1. dehydrated amorphous SiO2 with strained, exposed Si sites and 1.4 free OH/nm², surface O atom (bonded to 2 Si, and to Al of the adsorbate; 0.8 Å below the adsorbate-free surface's top heavy atom) beside reacted AlCl3 (split into AlCl2 (on O) and Cl (on Si)), surface coverage 0.69 nm⁻²: PBEsol ΔSCF on r²SCAN+rVV10 geometries (remark: its lab check passed, but had no case like this; one small patch, and a learned potential made the glass; the surface is metastable, as it has a lower form; other products may be lower) O 1s core-electron binding energy (CEBE) from the adsorbate-free substrate's vacuum level on a scale anchored to one measured line 539.15 eV, XPS chemical shift of O 1s from the substrate component 0.97 eV